YAgSn2S4 (space group P2/m), +2% uniaxial strain along [001] | r2SCAN | lowest optical phonon at the zone centre (negative if imaginary) -57.71 cm⁻¹
HgGa$_{2}$Se$_{2}$ (space group #166) | LDA | hole mass (harmonic mean over directions) 0.159 m_e
CsPdH3 (space group P63/mmc) | r2SCAN | calculated band gap 0.00 eV
CuAgCdGeS$_{3}$Se (space group #1) | LC-ωPBE | calculated band gap 6.34 eV
ZnGe (space group #12) | LDA | formation energy 0.23 eV per atom
AlHI (space group #71) | PBEsol+SOC | calculated smallest direct gap 0.864 eV
Zn$_{2}$CoSn (space group #194) | PBEsol | lowest optical phonon at the zone centre (negative if imaginary) 66.05 cm⁻¹
Ag$_{2}$Rh$_{3}$Zn (space group #123) | r2SCAN | magnetic moment 0.32 μB per atom
NaSnAs (space group #160) | PBEsol | electron effective mass 0.26 electron masses
MgNi$_{2}$Al (space group #194) | LAK | density of states within about 0.2 eV of the Fermi level 0.563 states/eV per atom
AuCuAl (space group #156), cell parameters taken from AuCuZn | HSEsol | density of states within about 0.2 eV of the Fermi level 0.190 states/eV per atom | mean Fermi velocity 12.33 10⁵ m/s
GeSc$_{2}$Te$_{4}$ (space group #166), +1.5% equibiaxial strain in (0001) | rVV10 | energy relative to the unstrained cell 3.234 meV/atom | mean in-plane stress, positive in tension 1.129 GPa
VN$_{2}$S$_{6}$ (space group #146), +2.25% equibiaxial strain in (0001) | rVV10 | volume 18.6 Å³ per atom
CuAsS$_{2}$ (space group #62), cell parameters taken from CuSbS$_{2}$ | LDA | calculated band gap 0.00 eV
ordered BaHf$_{0.5}$Ti$_{0.5}$RhP$_{2}$ (space group #21) | PBEsol | volume 20.6 Å³ per atom
CsRbAu2Te2Se4 (space group C2) | HISS | calculated band gap 2.01 eV
lonsdaleite (carbon), lonsdaleite-type starting structure | r2SCAN+rVV10 | calculated smallest direct gap 5.179 eV; vs experimental value: C (diamond, Fd-3m): smallest direct gap 7.3 eV (298 K)
Au$_{2}$AgZn (space group #12) | LDA | density of states within about 0.2 eV of the Fermi level 0.279 states/eV per atom | mean Fermi velocity 10.57 10⁵ m/s
SnGeSi (space group #156), +1% equibiaxial strain in (0001) | PBEsol | volume 25.9 Å³ per atom
LaSnSbO6 (space group P312) | DD-RSH-CAM | calculated band gap 6.67 eV
Ba3Bi4O9 (space group R32) | GAM | hole mass (harmonic mean over directions) 0.910 m_e
MgSnO$_{3}$ (magnesium metastannate) (space group #155) | evGW@r2SCAN | calculated smallest direct gap 5.205 eV
In$_{4}$NAs$_{3}$ (space group #38) | mBEEF | density of states within about 0.2 eV of the Fermi level 0.111 states/eV per atom
InSCl (space group #160) | rev-vdW-DF2 | lowest optical phonon at the zone centre (negative if imaginary) 34.12 cm⁻¹
ordered BeHg$_{2}$Te$_{0.5}$Se$_{2.5}$ (space group #8), -1.5% equibiaxial strain in (001) | HSE06 | volume 24.9 Å³ per atom
CaIr$_{2}$BP (space group #107) | PET-OMat-S (machine-learned potential) | shear modulus (Hill average) 68.51 GPa | Young's modulus (Hill average) 159.6 GPa | elastic constant C11 298.6 GPa | elastic constant C12 129.6 GPa | elastic constant C13 30.52 GPa | elastic constant C33 45.90 GPa
Zr$_{2}$B (space group #160) | r2SCAN | resistivity from phonons at 300 K (in the basal plane) 49.29 μΩ cm | resistivity from phonons at 300 K (along c) 233.5 μΩ cm | electron-phonon coupling constant λ 0.801 | electrons' mean free path at 300 K 3.653 nm
Si2Te (space group Cmcm) | SCAN+rVV10 | calculated band gap 0.00 eV
wurtz-kesterite Ag$_{2}$ZnSiS$_{4}$, -1.5% equibiaxial strain in (010) | r2SCAN | lattice constant a 6.331 Å | lattice constant b 6.667 Å | lattice constant c 10.01 Å | density 4.412 g/cm³ | mean distance to the nearest neighbour 2.252 Å | shortest distance from Ag to its first shell of neighbours 2.510 Å; vs experimental value: unstrained Ag2ZnSiS4 (monoclinic, Pc): density 4.366 g/cm³ (calculated from X-ray cell)
Cd2Hg3S5 (space group R3m) | HSE06 | calculated band gap 0.94 eV
ordered Cs$_{0.5}$Rb$_{0.5}$MgSb (space group #99) | r2SCAN+D3(BJ) | static dielectric constant 10.7
Al$_{3}$InNP$_{2}$As (space group #6) | r2SCAN | formation energy -0.57 eV per atom